Compound; Space group; Case; Theory; Remark; Surface formation energy [J/m²]
(001)-oriented WTiO4 surface; P21, #4; 5.1 Å film; r2SCAN meta-GGA; -; 1.50
(11-20)-oriented Ta4C2SbAs surface; P-6m2, #187; 8.3 Å film; r2SCAN meta-GGA; -; 2.17
Cu2GeS2Se; Imm2; (010) surface, 5.6 Å film; HISS; doubtful: it includes the strain energy of another functional's geometry; 0.35
AuInSb; P3m1; (11-20) surface, 12.2 Å film; DFT (PBEsol); -; 0.65
(10-10)-oriented Sr2Mg6Sn3 surface; P-62m, #189; 22.4 Å film; HSE06 hybrid DFT; doubtful: it includes the strain energy of another functional's geometry; 0.60
(11-20)-oriented In3Te surface; R-3m, #166; 6.2 Å film; r2SCAN meta-GGA; -; 0.30
(001)-oriented VNiGe surface; P21/m, #11; 13.4 Å film; HSE06 hybrid DFT; doubtful: it includes the strain energy of another functional's geometry; 3.22
(101)-oriented Ti2VGe2 surface; P4/mbm, #127; 9.3 Å film; HSE06 hybrid DFT; doubtful: it includes the strain energy of another functional's geometry; 2.23
(10-10)-oriented Fe2Mo surface; P63/mmc, #194; 4.0 Å film; DFT (PBEsol); -; 3.38
(100)-oriented LuCo2Ge2 surface; I4/mmm, #139; 3.9 Å film; HSE06 hybrid DFT; doubtful: it includes the strain energy of another functional's geometry; 1.91
(001)-oriented Cu4MnSe4 surface; I-42m, #121; 22.2 Å film; BLYP; doubtful: it includes the strain energy of another functional's geometry; 0.36
(11-20)-oriented MgZn2N2 surface; P-3m1, #164; 6.6 Å film; DFT-LDA; doubtful: it includes the strain energy of another functional's geometry; 1.47
(100)-oriented BaSrCdAs2 surface; Cmc21, #36; 6.7 Å film; DFT (PBEsol); -; 0.88
(100)-oriented In2GaP2Sb surface; I-4m2, #119; 10.5 Å film; DFT (PBEsol); -; 0.55
(010)-oriented iron(II) pyrophosphate surface; P21/c, #14; 14.7 Å film; HSE06 hybrid DFT; -; 0.56
(010)-oriented MgMnBi2S4Br2 surface; C2/m, #12; 7.8 Å film; PET-OMat-S (machine-learned potential); not the ground state; 0.30